First-principles data

Within PET-OMat-S (machine-learned potential), BaCu2S3SeTi (space group P1) is found to have a formation enthalpy of -1.1 eV atom⁻¹.

Mg4O5Zn (space group I4/mmm) (biaxial ε∥ = +2.4%, (001) plane) was studied in PET-OMat-S+D3(BJ) (machine-learned potential), where its energy difference ΔE with respect to the unstrained lattice equals 9.814 meV atom⁻¹ and its half-trace of the in-plane stress tensor (compression negative) equals 6.526 GPa.

Within rev-vdW-DF2, Hf2S3Se5Zr2 (space group P3m1) (biaxial ε∥ = -1.5%, (0001) plane) is found to have an energy difference ΔE with respect to the unstrained lattice of 5.023 meV atom⁻¹ and a half-trace of the in-plane stress tensor (compression negative) of -2.170 GPa.

Mg4NbVAs6 (space group Cm) was studied in GGA-PBEsol (remark: doubtful: it relaxed to a cell whose proportions differ from the given one's by over 8%; without LO-TO splitting), where its top zone-centre optical mode equals 313 1/cm.

Within HSE06, CNV2Zr2 (space group P2/m) is found to have a calculated Eg of 0.0 eV.

Within r²SCAN+SOC, AuSSeY (space group Cmm2) is found to have a direction-averaged hole mass mh (harmonic mean) of 0.645 m₀.

Within r²SCAN, AgAuLa2 (space group Amm2) is found to have a density of electronic states g(E) within roughly 0.2 eV on either side of the Fermi level of 0.725 states/eV per atom, an average vF of 3.832 10⁵ m/s, a Drude ħω_p (rms average over x, y and z) of 3.494 eV and a ρ × λ (directional average) of 19.57 10⁻¹⁶ Ω m².

Ca3VO4 (space group P2/c) was studied in HISS, where its calculated Eg equals 4.3 eV.